Simulation summary

Task: estimate the DFT-HSE06 result for N_O in amorphous In-Ga-Zn-O (In:Ga:Zn = 10:1:1) (oxygen site, nearest neighbors in the defect-free cell: Zn 1.97 Å, In 2.13 Å, Ga 2.15 Å, In 2.21 Å) (remark: a learned potential made the glass; not checked against measurements, and a related check on crystals missed; one site in one model).
Answer: transition level above valence band (+1/-1) 1.85 eV

Q: What does DFT (LDA) give for wurtzite AlN with Sc on 16.7% of the cation sites (stress-free, one quasi-random Al40Sc8N48 cell, uniform polarization reversal through the layered hexagonal structure) (remark: not checked against measurements)?
A: The switching barrier is 111.7 meV per formula unit and the energy of the reversed state relative to the start, with the dopants left in place is 0.9 meV per formula unit.

Q: What does HSE06-D3(BJ)//r2SCAN+rVV10 give for a neutral Sn atom on Si's site in H-passivated Si(111) (surface supercell of 1.15 nm²) (remark: r2SCAN+rVV10 missed its lab check)?
A: The segregation energy from the eighth atomic layer to the top atomic layer (negative if favourable) is 0.13 eV, the segregation energy from the eighth atomic layer to the second atomic layer (negative if favourable) is 0.00 eV, the segregation energy from the eighth atomic layer to the third atomic layer (negative if favourable) is -0.08 eV and the segregation energy from the eighth atomic layer to the fourth atomic layer (negative if favourable) is -0.01 eV.

Task: estimate the DD-RSH-CAM result for an argon interstitial in baddeleyite (ZrO2) (remark: the carriers may be the host's own; a lower state may be missing; a charge may not be stable; the guest may have taken a host atom's site; this method missed its lab check).
Answer: transition level above valence band (+4/+2) 0.70 eV and transition level below conduction band (+4/+2) 5.59 eV

Task: estimate the B3LYP-D4/C-PCM with no outer waters result for aqueous [Hf(NO3)(OH)3(H2O)3] (capped octahedral, singlet, ligand bound by 1 O; ligand, in any protonation state: nitrate).
Answer: highest harmonic wavenumber 3826 cm-1

Q: What does RPBE on r2SCAN+rVV10 geometries give for one Mn atom on a free-standing graphene membrane with a H-terminated nanopore made by removing one six-membered ring, with 6 rim atoms bearing one H each (remark: not checked against measurements; assumes that the spin changes freely)?
A: The barrier to pass through the sheet from where it lands is 1.24 eV.

Task: estimate the r2SCAN+rVV10 result for polar orthorhombic (Pca21) HfO2 with Si on 6.25% of the cation sites ((111) film, biaxial strain ε = 0%, one quasi-random cation arrangement in a Hf30Si2O64 cell).
Answer: mean Born effective charge of Si 4.36 e, mean Born effective charge of Hf 5.18 e and mean Born effective charge of O -2.56 e

Q: What does scalar-relativistic CCSD(T) give for an isolated neutral Rh–W atom pair (lowest electronic state found, relative to the separated-atom limit) (remark: not checked against measurements)?
A: The interaction energy (0.9 Å apart) is 379.9 eV.

Q: What does PBE0-D3(BJ)//ωB97X-D3(BJ) give for the gas-phase dissociative ionization e⁻ + MoMe(CO)2 → Mo(CO)2⁺ + CH3 + 2 e⁻ (remark: not checked against measurements)?
A: The thermochemical threshold energy at 0 K is 9.60 eV.

Task: estimate the B2GP-PLYP-D3(BJ)//ωB97X-D3(BJ) result for the gas-phase dissociative ionization e⁻ + Ru(CO)3(NMe3) → Ru(CO)2(NMe3)⁺ (rearranged) + CO + 2 e⁻ (remark: not checked against measurements).
Answer: thermochemical threshold energy at 0 K 8.41 eV

Q: What does transition-state theory on ωB97M(2)//PBE0-D3(BJ) give for the gas-phase reaction AlH3(NMe3) + NH3 → AlH2(NH2)(NMe3) + H2 (remark: not checked against measurements; the barrier from the reactants' complex may be much higher)?
A: The log10 of the rate per molecule in s⁻¹ under 100 Pa of the co-reactant (200 °C) is -6.0, the log10 of the rate per molecule in s⁻¹ under 100 Pa of the co-reactant (300 °C) is -4.5 and the log10 of the rate per molecule in s⁻¹ under 100 Pa of the co-reactant (400 °C) is -3.3.

Task: estimate the LAK on r2SCAN geometries result for an O atom (bonded to 1 In and 2 Ga; 3.53 Å from the defect) at interstitial H (charge +1; as a hydroxyl; nearest metals Zn at 2.4 Å, In at 2.6 Å, In at 2.7 Å, Zn at 2.9 Å and Zn at 3.0 Å) in amorphous InGaZnO4 (cooled at 3 K/ps) (remark: such values missed their lab check; a learned potential made the glass).
Answer: quadrupole coupling C_Q of ¹⁷O 4.03 MHz

Q: What does detailed balance with unit sticking on optB88-vdW//rev-vdW-DF2 give for TiF4 adsorbed on Si/Ti-terminated Ti5Si3(0001) (remark: the same calculation in rev-vdW-DF2 missed its lab check on binding energies; the program warned about an electronic state)?
A: The log10 of the desorption rate constant in s⁻¹ (200 °C) is -9.3, the log10 of the desorption rate constant in s⁻¹ (300 °C) is -4.8 and the log10 of the desorption rate constant in s⁻¹ (400 °C) is -1.6.

Q: What does rev-vdW-DF2 give for Pt(CH2)(CH3)2Cp adsorbed on Si-terminated PtSi(011) (axes b < a < c) (remark: this method missed its lab check)?
A: The formation energy (against Pt(s), CH4(g) and H2(g)) is 6.96 eV.

Q: What does r2SCAN ΔSCF on r2SCAN+rVV10 geometries give for a Xe atom (in FXe; bonded to F, and to O of the surface) of reacted XeF2 (split into FHOXe (with OH from the slab, with no bond to the surface) and F (on Si)) on (101) face of alpha-cristobalite SiO2 carrying 4.9 hydroxyls per square nanometre as single silanols (at a coverage of 0.61/nm²) (remark: its lab check passed, but had no case like this; other products may be lower; less sure, as electrons probably drifted into a level that the hole pulls down)?
A: The core-level Xe 3d5/2 binding energy (from the vacuum level of the adsorbate-free surface, calibrated to one measured line) is 678.09 eV.

Q: What does r2SCAN + T-matrix and Boltzmann transport give for an yttrium substitutional on indium in ZB InP (charge q = 0, n_def = 1×10²⁰ cm⁻³) (remark: this method missed its lab check)?
A: The mean phonon-defect scattering rate from the mass change alone (0.5 THz) is 0.0026 ns⁻¹, the mean phonon-defect scattering rate from the mass change alone (1 THz) is 0.057 ns⁻¹, the mean phonon-defect scattering rate from the mass change alone (1.5 THz) is 0.55 ns⁻¹, the mean phonon-defect scattering rate from the mass change alone (2 THz) is 4.5 ns⁻¹ and the mean phonon-defect scattering rate from the mass change alone (3 THz) is 13 ns⁻¹.